DFT results

A Ga atom (neighbours O at 1.84, 1.85 and 1.87 Å; H at 1.65 Å; nearest metal Zn at 3.17 Å; 1.65 Å from the defect) at an O vacancy holding two H (charge +2; as one H on metal and a hydroxyl; the missing O was bonded to 1 In, 1 Ga and 2 Zn; nearest metals Ga at 1.8 Å, In at 2.1 Å, Zn at 2.4 Å, Zn at 2.5 Å and In at 3.5 Å) in melt-quenched amorphous InGaZnO4 (quench rate 270 K/ps) was studied in HSE06 ΔSCF on r2SCAN geometries (remark: not checked against measurements; a learned potential made the glass; without the cell's charged background, about 0.2 eV higher per unit of positive charge), where its core-electron binding energy shift ΔCEBE of Ga 2p from the Ga mean in the defect-free film equals 0.63 eV.
Ta replacing Ga (Ta(Ga)) in monoclinic gallium(III) oxide (charge +2, on the Ga site with 6 O at 1.94 to 2.07 Å, atom: Ga with 6 O at 1.90 to 2.18 Å, 3.1 Å from the defect) was studied in PBEsol ΔSCF on r2SCAN geometries (remark: such values missed their lab check, which had only other elements), where its Ga 2p core-level shift relative to the same site in the perfect crystal equals 0.93 eV and its Ga 2p core-level shift with respect to the site-averaged pristine bulk value equals 0.86 eV.